Calculated properties

r2SCAN run on chalcopyrite MgSiAs2 (I-42d), Ca substituting for Mg, 1 in 16 finished: energy of substitution = -0.38 eV